Calculated properties

At the DFT-PBEsol level, the band of the bend of CH bonded to two C and Ru (mixed with the C-C stretch of CH bonded to two C and Ru; bend of CH bonded to two C and two Ru; the 3rd highest in wavenumber of 6 such; 2 modes per cell) at the reacting site before the step C5H5* → C5H4* + H* (earlier: Cp is adsorbed alone) on bare Ru(0001) surface (A_cell = 1.0 nm²) (remark: such values missed their lab check in r2SCAN+rVV10) shows an ω_harm (intensity-weighted mean) of 1015 cm⁻¹. At the DFT-PBEsol level, the band of the antisymmetric Al-C stretch of CH3 bonded to Al (the lower in wavenumber of 2 such; 2 modes per cell) at the reacting site after the step O-SiMe3* + Al2Me6 → O-Al2Me5* + SiMe4 (earlier: SiMe3(NMe2) binds at O-H and loses NMe2 as HNMe2) on hydroxylated α-Al₂O₃(0001) slab bearing 15.3 bridging OH per square nanometer of surface (A_cell = 1.4 nm²) (remark: such values missed their lab check in r2SCAN+rVV10; the product may have lower forms; less sure, as it couples to atoms that were held) shows an ω_harm (intensity-weighted mean) of 575 cm⁻¹. According to rev-vdW-DF2, the band of the antisymmetric C-H stretch of CH3 bonded to N (2 modes per cell) at the reacting site before the step NMe2* → MeN=CH2* + H* (earlier: NMe2 is adsorbed alone) on bare Mo(110) surface (A_cell = 1.1 nm²) (remark: such values missed their lab check in r2SCAN+rVV10) has an ω_harm (intensity-weighted mean) of 2944 cm⁻¹. At the r²SCAN+rVV10 level, the band of the Si-O stretch of O bonded to Hf and Si (mixed with the O-C stretch of CH2 bonded to C and O; one mode per cell) at the reacting site after the step O-H* + Hf(OEt)4 → O-Hf(OEt)3* + EtOH on (101) surface of α-cristobalite SiO₂ with 4.9 Q³ silanols/nm² (A_cell = 1.6 nm²) (remark: such values missed their lab check in r2SCAN+rVV10; the product may have lower forms) shows a harmonic frequency ω of 1061 cm⁻¹. According to rev-vdW-DF2, the band of the Ge-H stretch of GeH bonded to three Si (one mode per cell) at the reacting site after the step H2O(g) → OH* + H* (at neighbouring atoms of two dimers in one row (bare Ge and bare Ge)) on (2×1) reconstruction of clean Si(001) (A_cell = 2.4 nm²) (remark: the product may have lower forms) has a harmonic frequency ω of 2009 cm⁻¹. At the DFT-r2SCAN level, a defect pair of an Al substitutional on Ge and the H interstitial in rutile germanium dioxide (P4₂/mnm) (charge 0, C1 symmetry, local vibrational mode: the 3rd highest of 4, a bend or wag of H across its bond to O) (remark: may lie within the host's longitudinal optical band) shows a harmonic frequency ω of 888 cm⁻¹ and a harmonic wavenumber after ¹⁶O → ¹⁸O isotopic substitution of one oxygen atom 0.98 Å from the defect's hydrogen of 884 cm⁻¹. According to r²SCAN+rVV10, a gain peak (mostly the free N-H stretch of hydrogen-bonded NH2 bonded to Hf and Si) in the infrared difference spectrum (after less before, reacting groups only, field normal to the surface, 20 cm-1 line width) of the step N-HfCl2(NH2)* + NH3 → N-HfCl(NH2)2* + HCl (earlier: HfCl4 binds at N-H and loses Cl as HCl, then NH3 replaces the grafted group's Cl with NH2, releasing HCl) on (0001) surface of β-Si₃N₄ bearing 6.0 NH₂ and 6.0 NH per square nanometer (A_cell = 1.5 nm²) (remark: such values missed their lab check in r2SCAN+rVV10; the product may have lower forms) has a harmonic frequency ω of 3465 cm⁻¹. According to PBEsol at r²SCAN's lattice, a defect pair of a C substitutional on As and a B-site vacancy in cubic boron arsenide (F-43m) (charge -1, C3v symmetry, local vibrational mode: the highest of 5, 2-fold degenerate) (remark: the ground state's spin is unsure; another spin is lower in r2SCAN) has an ω_harm (64-site cell, 1 k-point) of 903 cm⁻¹.